reaction Al(CH3)3* → Al(CH3)2* + CH3* on Mo(110) precovered with 2.3 acac per nm², 1.75 nm² cell, acac: acetylacetonate / harmonic transition-state theory on r²SCAN+rVV10//rev-vdW-DF2 (remark: the same calculation in rev-vdW-DF2 missed its lab check on clean surfaces' barriers; the layer has a lower arrangement that the search missed; may be too fast, as any rise to the separated fragments isn't counted) / base-10 logarithm of the forward reaction rate constant in s⁻¹ at 200 °C: 11.2 / base-10 logarithm of the forward reaction rate constant in s⁻¹ at 300 °C: 11.6 / base-10 logarithm of the forward reaction rate constant in s⁻¹ at 400 °C: 11.9 / log10(s_r) at 300 °C, with s_r the reactive sticking coefficient without blocking by the layer: 0.0
non-plasma ALD of iridium on (111)-oriented iridium with H2 dosed after each (MeCp)Ir(CHD) pulse, doses: 10 Pa for 2 s then 100 Pa for 10 s, with 5 s purges, chd: 1,3-cyclohexadiene / a mean-field microkinetic model on optB88-vdW//rev-vdW-DF2 (worse than guessing on published processes) (remark: this model missed its lab check; the model has no sink for the precursor's carbon, so any that stays limits growth; no growth of Ir; that may be false, as this functional puts deposition too far uphill) / net Ir deposition per ALD cycle at 300 °C: 0.00 atoms/nm²
the aqueous cleavage of the Si-O bond of Si(OSiH3)3-OH (a cluster model of SiO2) by HO2⁻ (keeping its O-O bond), 3 further explicit waters, etchant at 1 mol/L, associative path / PBE0-D3(BJ)/SMD//B3LYP-D4 (remark: this method missed its lab check; the change with temperature is unreliable) / log10 of the per-bond transition state theory rate in s⁻¹ at 80 °C in 1 M etchant: 1.6
O vacancy near the interface of an amorphous Al2O3 layer on a WSe2 monolayer, 3.8 Å into the amorphous Al2O3 from interface 2, at a site bonded to 3 Al / r²SCAN+rVV10 (remark: one site in one model; shallow levels aren't counted; a lower structure may be missing) / stable net charge for a Fermi energy anywhere between the band edges of the WSe2 monolayer: 2 e
amorphous In-Ga-Zn oxide (In:Ga:Zn = 4:1:1), O atom (bonded to 1 In, 1 Ga and 1 Zn; 3.76 Å from the defect) at an O vacancy (charge +2; the missing O was bonded to 2 In, 1 Ga and 1 Zn; nearest metals Zn at 2.2 Å, Ga at 2.3 Å, In at 2.5 Å, In at 2.5 Å and Ga at 3.2 Å) / LAK on r²SCAN geometries (remark: such values missed their lab check; a learned potential made the glass; includes a lasting rearrangement of the glass) / C_Q (e²qQ/h) of ¹⁷O: 4.92 MHz
diamond cubic Si (Fd-3m), Al on Si's site next to interstitial C, net spin 0 μB at charge +1 and 1 μB at charge 0, in a metastable form at charge +1 / DD-r²SCAN (remark: the same atoms are lower as another defect; one charge would lose its carrier to a band) / generalized coordinate change ΔQ, charge states +1/0: 1.20 amu^½ Å / largest atom displacement on changing charge state, +1/0: 0.14 angstrom
SiH3N(CH3)2 adsorbed on the Si-terminated (011) surface of MnP-type RhSi (axes b < a < c) with 12.6 Si per nm² adsorbed beforehand, 1.58 nm² cell / r²SCAN+rVV10//rev-vdW-DF2 (remark: the same calculation in rev-vdW-DF2 missed its lab check on clean surfaces; an adsorbed state may be short-lived; it may split as it lands; the search may have missed a lower arrangement of the layer; it binds differently on the clean surface) / ΔE_ads relative to the clean surface (positive = weaker adsorption): 1.00 eV
monoclinic HfO2(010) sandwiched between TiN(001) electrodes, O atom (bonded to 1 Mg at 2.05 Å and 3 Hf at 2.11 to 2.19 Å; bonded to the added Mg; 4.3 Å into the monoclinic HfO2(010) from the electrode's outer plane) at Mg on Hf's site (3.2 Å into the monoclinic HfO2(010) from the electrode's outer plane) in a stack / PBEsol ΔSCF on r²SCAN geometries (remark: atoms' shifts narrowly missed their lab check; one small model of the interface; the stack has a lower, rebuilt form; the oxide's binding energies are probably too high) / O 1s BE (vs. E_F, calibrated to one measured line): 531.34 eV
pristine (10-10) surface of wurtzite ZnO, ordered monolayer of the thiol C12H23F3S (R-SH → RS* + H*, R = 12,12,12-trifluorododecyl, H* on a surface anion), 2.39 molecules per nm², 2 per cell / rev-vdW-DF2 / number of gauche defects in the tails: 0 per cell / average number of molecule–surface bonds: 2 per molecule / average length of the bonds between the molecule's sulfur and surface zinc: 2.41 angstrom
clean (-111)-oriented monoclinic ZrO2 surface, C atom (bonded to 3 H and O) of intact adsorbed SiMe3(OMe), coverage 0.75 per nm² / r²SCAN+rVV10 (remark: at best metastable, as a reacted form is lower) / bond distance R(C–H): 1.09 angstrom / bond distance R(C–O): 1.45 angstrom / height above the topmost non-hydrogen atom of the adsorbate-free surface: 1.8 angstrom
β-Si3N4(0001) with 6.0 NH2/nm² and 6.0 NH/nm², band of the skeletal bend at CH bonded to two C (the 3rd highest in wavenumber of 3 such; one mode per cell) at the reacting site after the step N-H* + SiPh(OMe)3 → N-SiPh(OMe)2* + MeOH, 1.5 nm² cell / r²SCAN+rVV10 (remark: not checked against measurements; the product may have lower forms; less sure, as it couples to atoms that were held) / IR band intensity per simulation cell (electric field along the surface normal): 3.7 km/mol
substitutionally Sb-doped Zn2SnO4 (P4122) (12.5% of Sn sites, 1.5×10²¹ cm⁻³), periodic array of neutral dopants, at the undoped r2SCAN lattice, no spin-orbit coupling / HSE06 on r²SCAN geometries (remark: not checked against measurements) / energy of the lowest VBM-derived level in the doped crystal relative to the undoped VBM: -0.180 eV / spectral weight of the lowest sublevel of the split valence band edge: 21 % / doping shift ΔE_v of the second-lowest-energy component of the split VB edge: -0.042 eV / spectral weight carried by the second-lowest component of the split valence band maximum: 49 % / doping-induced energy shift of the 3rd-lowest sublevel of the split valence band edge: 0.014 eV / third-lowest split VB-edge level spectral weight: 26 %
clean (-111)-oriented monoclinic HfO2 surface, Cl atom (bonded to Si, and to Hf of the surface; Cl-Si 2.15 Å, Cl-surface Hf 2.83 Å) of intact adsorbed Si2Cl6, coverage 0.76 per nm² / r²SCAN+rVV10 (remark: at best metastable, as a reacted form is lower) / height above the topmost non-hydrogen atom of the adsorbate-free surface: 1.3 angstrom
hexagonal La2O3, Al–Hf complex (Al_La–Hf_La), charge +1, atom: O with 1 Al at 1.80 Å, 1 Hf at 2.12 Å and 2 La at 2.48 to 2.49 Å, 1.8 Å from the defect / HSE06 ΔSCF on r²SCAN geometries (remark: such values missed their lab check) / O 1s binding energy shift with respect to the corresponding site in the pristine bulk: 0.95 eV / O 1s core-level shift with respect to the site-averaged pristine bulk value: 1.08 eV
orthorhombic Hf0.5Zr0.5O2(100) on amorphous SiO2, added Al atom (bonded to 4 O at 1.76 to 1.89 Å; 1.6 Å into the orthorhombic Hf0.5Zr0.5O2 from the interface) at an O vacancy with 2 Al in place of Hf and Zr beside it (charge +2; 1.2 Å into the orthorhombic Hf0.5Zr0.5O2 from the interface) in a stack / r²SCAN ΔSCF on HSE06 geometries (remark: atoms' shifts narrowly missed their lab check; one small model of the interface; the alloy is an ordered stand-in) / core-level Al 2p binding energy (from the valence band maximum of orthorhombic Hf0.5Zr0.5O2, calibrated to one measured line): 73.05 eV
clean α-Al2O3(0001), surface Al atom (bonded to 3 O, and to O of the adsorbate; 0.2 Å above the adsorbate-free surface's top heavy atom; one of 3 alike) beside intact adsorbed dicobalt hexacarbonyl tert-butylacetylene, coverage 0.73 per nm² / r²SCAN on r²SCAN+rVV10 geometries (remark: a bond of the surface opens) / ground-state Bader charge of Al: 2.47 e / q_Bader(Al) with the core hole (hole charge included): 2.95 e / initial-state Al 2p3/2 CLS range over like atoms (max − min): 0.20 eV
bond-breaking step that turns adsorbed SiClOCH(CH3)2 into adsorbed SiOCH(CH3)2 plus chlorine adatom on Si/Ti-terminated Ti5Si3(0001) / harmonic transition-state theory on r²SCAN+rVV10//rev-vdW-DF2 (remark: the same calculation in rev-vdW-DF2 missed its lab check on barriers; run without spin, with rev-vdW-DF2's change with spin added; the program warned about an electronic state; the barrier may be far too high, as the top wasn't joined to the reactant; no saddle, as the path falls straight to the products) / base-10 logarithm of the forward reaction rate constant in s⁻¹ at 200 °C: 2.6 / base-10 logarithm of the forward reaction rate constant in s⁻¹ at 300 °C: 4.4 / base-10 logarithm of the forward reaction rate constant in s⁻¹ at 400 °C: 5.7 / log10 of the reverse reaction rate per site in s⁻¹ at unit coverages and 300 °C: -3.0
AbA–BcB–CaC–BcB–CaC-stacked 5-layer MoSe2 slab, sites lettered from the bottom, anions in capitals / HSE06 on r²SCAN+rVV10 geometries (remark: not checked against measurements) / vacuum-aligned CBM at fractional position 0.56 along Γ→K (top-side vacuum reference): -3.943 eV / contribution of layer 1 from the bottom to the conduction band minimum: 15 % / contribution of layer 2 from the bottom to the conduction band minimum: 29 % / contribution of layer 3 from the bottom to the conduction band minimum: 27 % / contribution of layer 4 from the bottom to the conduction band minimum: 22 % / contribution of layer 5 from the bottom to the conduction band minimum: 6 %
Si–N bond cleavage in the silicon nitride cluster model Si(NHSiH3)2(NH2)-NHSiH3 by HF with HCl in aqueous solution, 3 further explicit waters, etchant at 1 mol/L, its parts already together, associative path / PBE0-D3(BJ)/SMD//B3LYP-D4 (remark: this method missed its lab check) / free energy at 25 °C of the third activated complex (cleavage of the Si-N bond) with the separated reactants taken as zero: -46.5 kJ/mol / ΔG_PC relative to isolated reactants (T = 25 °C): -101.2 kJ/mol
the gas-phase dissociative ionization e⁻ + ZrF2(NMe2)2 → ZrF2(NMe2) + NMe2⁺ (rearranged) + 2 e⁻ / ωB97M-V//ωB97X-D3(BJ) (remark: not checked against measurements) / thermochemical onset at 0 K: 9.50 eV
Al(CH3)3* ⟶ Al(CH3)2* + CH3* on Al/Ir-terminated IrAl(110) with a prior CH3 areal density of 7.8 per nm², 1.02 nm² cell / harmonic transition-state theory on rev-vdW-DF2 (remark: this method missed its lab check on clean surfaces' barriers; an adsorbed state may be short-lived; the surface itself rearranges; the layer rearranges into a higher form than its reference, and a lower one may exist; getting through the layer probably has a higher barrier; no saddle was found on the path) / base-10 logarithm of the forward reaction rate constant in s⁻¹ at 200 °C: -9.1 / base-10 logarithm of the forward reaction rate constant in s⁻¹ at 300 °C: -5.8 / base-10 logarithm of the forward reaction rate constant in s⁻¹ at 400 °C: -3.5 / log10 of the reverse reaction rate per site in s⁻¹ at unit coverages and 300 °C: 7.8
TaBr* on Al-terminated Al3Ta(110) precovered with 6.5 Al*/nm², 1.4 nm² cell / optB88-vdW//rev-vdW-DF2 (remark: the same calculation in rev-vdW-DF2 missed its lab check on clean surfaces) / energy of formation from Ta(s), HBr(g) and H2(g): -0.90 eV / ΔE_ads relative to the clean surface (positive = weaker adsorption): -0.53 eV
4H-SiC (P6_3mc), Al–Ti complex (Al_Si–Ti_Si), 4H polytype, charge -1, on the Si site with 4 C at 1.89 to 1.90 Å and the Si site with 4 C at 1.88 to 1.89 Å, atom: Ti with 4 C at 1.97 to 2.02 Å, part of the defect / DFT (r2SCAN) / ground-state Bader charge of Ti: 1.76 e
fluorinated β-Ga2O3(010), θ(F) = 11.6 nm⁻², ligand transfer F* + AlCl(CH3)2 → Cl* + AlF(CH3)2, which hands Cl to a top Ga atom (originally bonded to 3 F and 2 O), 1.37 nm² cell / HSE06-D3(BJ)//r²SCAN+rVV10 (remark: not checked against measurements; the surface is metastable, as it has a lower form) / energy of the most strongly bound state found relative to the separated reactants: -3.07 eV